Si(100)-(2×1):F with one F per dimer Si atom, one impact of a neutral 25 eV Ar atom, incident along the normal, on a line that passes 1.31 Å from Si 2.5 Å below the top and 0.63 Å from Si 3.9 Å below the top, slab at 0 K, depths below the host's highest atom, negative above it / r2SCAN molecular dynamics (remark: one trajectory, not a mean) / E_kin of the slab at 37.4 fs 0.81 eV / E_kin of the slab at 43.9 fs 0.84 eV / E_kin of the slab at 54.1 fs 2.39 eV / E_kin of the slab at 69.5 fs 5.35 eV / E_kin of the slab at 215.6 fs 5.57 eV / E_kin of the slab at 377.6 fs 6.30 eV
uncovered W(100) substrate, one impact of a neutral 15 eV He atom, normally incident, aimed 0.90 Å from a top-layer W atom and 1.31 Å from one 1.5 Å deep, substrate temperature 0 K, depths relative to the highest substrate atom, negative above it / r2SCAN molecular dynamics (remark: one trajectory, not a mean) / E_kin of the slab at 81.8 fs 0.26 eV
uncovered Pt(111) substrate, one impact of a neutral 6.8 eV Xe atom, θi = 30° from the normal, impact parameters b1 = 1.18 Å and b2 = 1.58 Å (both top-layer Pt), Ts = 0 K, depth = 0 at the topmost host atom, negative above / r2SCAN molecular dynamics (remark: one trajectory, not a mean) / E_kin of the slab at 369.2 fs 2.03 eV
monoclinic HfO2(-111) after fluorination to a coverage of 18.3 F/nm², one impact of a neutral 5 eV Cl atom, normal incidence, impact parameters 1.14 Å to F (1.0 Å above the surface) and 1.30 Å to Hf (0.5 Å below), slab at 0 K, depth measured from the topmost host atom, positive inward / r2SCAN molecular dynamics (remark: the total energy wasn't well conserved; one trajectory, not a mean) / E_kin of the slab at 93.8 fs 1.57 eV / E_kin of the slab at 129.8 fs 1.91 eV / E_kin of the slab at 171.8 fs 1.83 eV / E_kin of the slab at 213.8 fs 2.30 eV / E_kin of the slab at 255.8 fs 2.07 eV / E_kin of the slab at 294.8 fs 1.75 eV
graphite(0001), one impact of a neutral 5 eV Ar atom, incident at 45° from the normal, on a line that passes 1.42 Å from C at the top and 0.43 Å from C at the top, slab at 0 K, depths below the host's highest atom, negative above it / r2SCAN molecular dynamics (remark: the total energy wasn't well conserved; one trajectory, not a mean) / E_kin of the slab at 98.8 fs 1.03 eV / E_kin of the slab at 117 fs 0.80 eV / E_kin of the slab at 135.2 fs 0.82 eV / E_kin of the slab at 153.3 fs 1.09 eV / E_kin of the slab at 171.5 fs 1.38 eV / E_kin of the slab at 213.1 fs 1.38 eV